Computed values

With LAK + Landauer transport, we obtain for the hydrogen-containing Σ = 3 (112)[1-10] symmetrical tilt boundary in face-centred cubic Ir (interstitial segregant, 1.38 atoms/nm² of boundary) (remark: the same calculation in r2SCAN missed its lab check on pure metals' clean boundaries; may not be converged) an additional specific resistance due to the solute of -0.015 fΩ m², an ASR (area-specific resistance) of 0.589 fΩ m², an average probability of electron reflection of 53.6 % and an area-normalised Landauer conductance, G/A of 0.9103 ×10¹⁵ S/m².
With PBEsol with spin–orbit coupling + Landauer transport, we obtain for Zn at the (114)[1-10] Σ9 STGB of bcc W (substitutional at W site, 4.69 solute atoms/nm²) (remark: the same calculation in r2SCAN missed its lab check on pure metals' clean boundaries; may not be converged) an additional specific resistance due to the solute of 0.46 fΩ m², an ASR (area-specific resistance) of 2.06 fΩ m², an average probability of electron reflection of 62.5 % and an area-normalised Landauer conductance, G/A of 0.3031 ×10¹⁵ S/m².